Simulation summary

## bixbyite In2O3 in Ia-3, vacancy of In, charge +2, spin 3/2, on the In site with 6 O at a mean 2.19 Å, about C2 symmetry, nucleus: In with 6 O at 2.13 to 2.23 Å, 2.18 Å from the atom with the most spin, mean of 2 alike
HSE06 results
remark: a lower, rearranged state exists; the state is in doubt; the ground state is unsure; the isotropic part lacks core polarization
smallest-magnitude principal component of the indium-115 hyperfine interaction: -29.1 MHz
A(¹¹⁵In) principal value (second largest in magnitude): -29.7 MHz
largest-magnitude principal value of the ¹¹⁵In hyperfine tensor: -31.4 MHz